NbCr$_{2}$/ZnO(0001) stack; r²SCAN with HSE06 band edges (remark: this method failed its lab check); φ$_{Bn}$ -0.78 eV; φ$_{Bp}$ 3.28 eV
Hf$_{5}$Si$_{3}$/Si(001) stack, with segregated H; r²SCAN with HSE06 band edges (remark: this method failed its lab check); φ$_{Bn}$ 0.28 eV; φ$_{Bp}$ 0.84 eV
Ta$_{2}$B/Si(111) stack; r²SCAN with HSE06 band edges (remark: this method failed its lab check); φ$_{Bn}$ 0.51 eV; φ$_{Bp}$ 0.61 eV
Zr3Co on CdZnTe2(001); r²SCAN with HSE06 band edges (remark: this method failed its lab check); φ$_{Bn}$ 0.59 eV; φ$_{Bp}$ 0.88 eV
PtSn$_{4}$/β-Ga$_{2}$O$_{3}$(001) stack; r²SCAN with HSE06 band edges (remark: this method failed its lab check); φ$_{Bn}$ 1.21 eV; φ$_{Bp}$ 2.97 eV
V2C on GaP(110); r²SCAN with HSE06 band edges (remark: this method failed its lab check); φ$_{Bn}$ 1.15 eV; φ$_{Bp}$ 1.08 eV
V$_{3}$Ir/InAs(110) stack; r²SCAN with HSE06 band edges (remark: this method failed its lab check); φ$_{Bn}$ -0.19 eV; φ$_{Bp}$ 0.44 eV
orthorhombic IrGe(011) on monoclinic Nb$_{2}$O$_{5}$(100); r²SCAN+rVV10 with HSE06 band edges (remark: this method failed a lab check: a barrier's change between two metals on one substrate); φ$_{Bn}$ 0.27 eV; φ$_{Bp}$ 3.84 eV
Pd(111)/Sr-ended SrSnO$_{3}$(010) interface; r²SCAN+rVV10 with HSE06 band edges; φ$_{Bn}$ 1.08 eV
cubic AuZn(110) on trigonal GeO$_{2}$(10$\bar{1}$0); r²SCAN+rVV10 with HSE06 band edges (remark: this method failed a lab check: a barrier's change between two metals on one substrate); φ$_{Bn}$ 1.48 eV; φ$_{Bp}$ 3.95 eV
tetragonal NbP(001) on cubic GaAs(110); r²SCAN+rVV10 with HSE06 band edges (remark: this method failed a lab check: a barrier's change between two metals on one substrate); φ$_{Bn}$ 0.92 eV; φ$_{Bp}$ 0.39 eV
C2/m Ni3Sn4(001) on P-4m2 Si3Ge(110) [diamond structure (100)]; r²SCAN+rVV10 with HSE06 band edges (remark: this method failed a lab check: a barrier's change between two metals on one substrate); φ$_{Bn}$ 0.55 eV; φ$_{Bp}$ 0.28 eV
antifluorite Rh$_{2}$P(111) on trigonal MgBe$_{2}$N$_{2}$(0001); r²SCAN+rVV10 with HSE06 band edges (remark: this method failed a lab check: a barrier's change between two metals on one substrate); φ$_{Bn}$ 3.98 eV; φ$_{Bp}$ 1.45 eV
Im-3m Cr(110) on P4mm PbTiO3(210); r²SCAN+rVV10 with HSE06 band edges (remark: this method failed a lab check: a barrier's change between two metals on one substrate); φ$_{Bn}$ 0.30 eV; φ$_{Bp}$ 2.56 eV
orthorhombic Ru$_{2}$Si(100) on hexagonal ZnS(10$\bar{1}$0) [4H polytype]; r²SCAN+rVV10 with HSE06 band edges (remark: this method failed a lab check: a barrier's change between two metals on one substrate); φ$_{Bn}$ 1.44 eV; φ$_{Bp}$ 2.00 eV
Ni3Si on Si(111), with segregated Zr; r²SCAN with HSE06 band edges (remark: this method failed its lab check); φ$_{Bn}$ 0.50 eV; φ$_{Bp}$ 0.62 eV